Q: What does LAK on r²SCAN geometries give for MgZnO$_{2}$, Pmc2₁ phase, with 12.5% of Zn replaced by Ce (2.6 × 10^21 cm^-3) (chemically ordered alloy, periodic neutral impurities, r2SCAN lattice of the undoped host, spin-orbit coupling neglected) (remark: not checked against measurements)?
A: The spectral weight of the unfolded band at the Fermi surface is 68 %, the relative Ce weight in the band's Fermi-surface states is 27 % and the projected weight of the undoped band on the atom to be replaced, at the Fermi surface is 4.0 %.

Task: estimate the TASK on r²SCAN geometries result for GaN (P63mc) with Zr on 6.25% of the Ga sites (2.7×10²¹ cm⁻³) (periodic array of neutral dopants, at the undoped r2SCAN lattice, no spin-orbit coupling) (remark: not checked against measurements; dopant states pin the Fermi level, so the carrier count is an estimate).
Answer: spectral weight kept by the unfolded band (conduction band, at the level that 0.5 electrons per dopant would reach) 81 %, share of the band on Zr (conduction band, at the level that 0.5 electrons per dopant would reach) 6.7 % and share of the band on the replaced atom before doping (conduction band, at the level that 0.5 electrons per dopant would reach) 2.3 %

Q: What does TASK on r²SCAN geometries give for AlAs:Si (F-43m, [Si] = 1.4×10²¹ cm⁻³, 6.25% of the As sublattice) (without spin-orbit coupling, periodic arrangement of neutral dopant atoms, undoped bulk r2SCAN cell dimensions) (remark: not checked against measurements)?
A: The spectral weight of the unfolded band at the Fermi surface is 63 %, the relative Si weight in the band's Fermi-surface states is 16 % and the projected weight of the undoped band on the atom to be replaced, at the Fermi surface is 5.2 %.